HSE06 gives AlSiS (space group No. 166) a formation energy per atom of -0.67 eV per atom.
r²SCAN gives Ba2SrB18 (space group No. 123) a shear elastic modulus of 132 GPa and an elastic modulus of 307 GPa.